orthorhombic AuAg3S2 in Ibam, (0 1 0) facet, thickness t = 19.0 Å by LDA → E_vac − E_VBM 5.09 eV